[hybrid DFT (HSE06)] Al2O3/Al0.25Ga0.75N(0001) interface with a nearby oxygen vacancy, 2.7 Å into amorphous Al2O3 from interface 1 (Ga face, (0001), of Al0.25Ga0.75N), site bonded to 4 Al (remark: one site in one model; one charge is only metastable; not converged with the cell's size; a lower structure may be missing; this method missed its lab check; includes rebonding): trap energy ET − Ev in Al0.25Ga0.75N band-edge reference, vertical transition +1 → +2 = 1.66 eV, E(q = +2, geometry of q = +1) − E(q = +2, relaxed geometry) = 2.57 eV, configuration coordinate displacement ΔQ for the +2/+1 transition = 5.1 amu^½ Å
[r2SCAN + T-matrix and Boltzmann transport] 4H-silicon carbide, zinc at the carbon position, 4H, C(h) site, charge state +1, 3 unpaired electrons, free-carrier scattering neglected, directionally averaged (remark: this method missed its lab check on dopants that give free carriers; the defect's scattering is probably a little low; leaves out scattering by the defect's spin or reorientation): lattice heat conductivity for 1 × 10¹⁷ defects per cubic centimetre at room temperature = 424 W/(m K), phononic thermal conductivity at room temperature with 1 × 10¹⁸ defects per cubic centimeter = 397 W/(m K), lattice thermal conductivity κl (300 K, 1e19 defects/cm³) = 316 W/(m K), κph (T = 300 K, N_def = 1 × 10²⁰ cm⁻³) = 170 W/(m K)
[r2SCAN+rVV10 with PBEsol's Born charges and ε∞] Hf-doped rutile TiO2 (3 Hf replacing Ti in 8 formula units), one quasi-random cell, stress-free, space group Imm2, the ideal rutile cell's axes a ≤ b, single domain at 0 K and fixed strain (remark: this method missed its lab check; the cell is polar, so this may be a frozen ferroelectric's response; undoped rutile TiO2 comes out much too soft): smallest eigenvalue of the static dielectric tensor = 41.5, second-largest principal static dielectric constant = 75.4, static dielectric constant κ along the highest-permittivity principal axis = 77.7
[transition-state theory on r2SCAN+rVV10 (no better than guessing on published processes)] bare Ru(0001) versus methylated amorphous SiO2 (a model of SiOCH), with 2.8 Si-CH3 and 1.4 OH per nm², initial uptake of (2,4-dimethylpentadienyl)(ethylcyclopentadienyl)ruthenium after the inhibitor acetic acid (100 Pa; a layer with a one-molecule gap in each cell wherever it stays, which leaves SiOCH with none), precursor gas at 10 Pa (remark: this method missed its lab check on sticking probabilities; first steps on ideal surfaces, not a film's selectivity; one patch of a glass that a learned potential made; the limits are for a further step that takes 1 s or no time; the slab may have a lower form; this approach missed its lab check on selectivity; uptake on Ru(0001) is rough; uptake on SiOCH may be too low): lower limit of log_10[R_uptake(Ru(0001))/R_uptake(SiOCH)] at 150 °C = -5.3, upper limit of the log10 uptake-rate ratio Ru(0001)/SiOCH at 150 °C = -3.8
[RPBE] diffusion of the Si vacancy along the coincidence interface of Si-terminated CoSi2(111) with β-Si3N4(0001), 4:1 surface unit cells, twist angle 0°, in-plane strain in Si3N4 of -1.2% and -1.2% (remark: the same calculation in r2SCAN missed its lab check; an idealized interface): migration activation energy Ea,m parallel to [-101] = 1.23 eV, migration activation energy Ea,m parallel to [1-21] = 1.23 eV, migration barrier along the easiest direction, referenced to bulk = -0.41 eV, migration barrier in the easiest direction minus the bulk's, plus the segregation energy = -0.80 eV
[HSE06 on r2SCAN geometries] low-density a-InGaZnO4 model with ρ = 5.53 g·cm⁻³, O atom (bonded to 2 Ga and 1 Zn; 2.49 Å from the defect) at interstitial H (charge -1; as H on metal; nearest metals Ga at 1.5 Å, Ga at 2.5 Å, Zn at 2.8 Å, Ga at 3.3 Å and Ga at 3.4 Å) (remark: such values missed their lab check; a learned potential made the glass; usually not the lowest form at this charge; includes a lasting rearrangement of the glass): ¹⁷O quadrupolar coupling constant C_Q = 5.16 MHz
[DFT (r2SCAN)] amorphous 2:1:3 indium-gallium-zinc oxide, In atom (bonded to 6 O at 2.12 to 2.30 Å), quenched structure 1, no defects (remark: such values missed their lab check, which had only other elements; a learned potential made the glass): ¹¹⁵In NQCC (C_Q) = 116 MHz, quadrupolar asymmetry parameter ηQ = 0.79
[r2SCAN+rVV10//rev-vdW-DF2] MoHI3* + H* → MoI3* + H2* step on the (110) surface of Mo (remark: this method puts whole depositions too far uphill; a bond is so stretched that an adsorbate may be little more than its pieces): energy of reaction with all species adsorbed separately = 0.98 eV
[r2SCAN-D4//ωB97X-D3(BJ)] the gas-phase ion-pair formation e⁻ + HfO(OH)2 → Hf(OH)2⁺ + O⁻ + e⁻ (remark: not checked against measurements): Eth (thermochemical, 0 K) = 12.04 eV
[HISS] N on O's site in amorphous In-Ga oxide (In:Ga = 1:1), at an O site originally bonded to Ga at 1.90 Å, Ga at 1.92 Å, In at 2.24 Å (remark: a learned potential made the glass; not checked against measurements, and a related check on crystals missed; a single hole may be bound too weakly; one site in one model; may include the glass's own relaxation; includes a lasting rearrangement of the glass): effective correlation energy U_eff = -0.24 eV
[r2SCAN+rVV10] clean Ru(0001) surface, reaction HfCl4 → HfCl3* + Cl* at a full inhibitor layer of ethanethiol (bound by EtSH → C2H5S* + ½ H2; 6.3 per nm²), slab cell with a surface area of 1.57 nm² (remark: not checked against measurements; the inhibitors move aside, over an unknown barrier): E(adsorbed products) − E(separated reactants) = 0.98 eV
[r2SCAN+rVV10 on rescaled r2SCAN geometries] dinickel silicide (Pnma, No. 62), bound O–vacancy pair, with the vacancy on the Si site, (remark: not checked against measurements): base-10 logarithm of the number of vacancies per host atom needed to bind half of the oxygen atoms at 100 °C = -10.6, base-10 logarithm of the number of vacancies per host atom needed to bind half of the oxygen atoms at 400 °C = -6.0, base-10 logarithm of the number of vacancies per host atom needed to bind half of the oxygen atoms at 800 °C = -3.9